{"compound": "Ge1 Mg1 O8 Zn5", "space_group": "Immm, #71", "method": "PBEsol", "volume per atom [A^3/atom]": 10.2}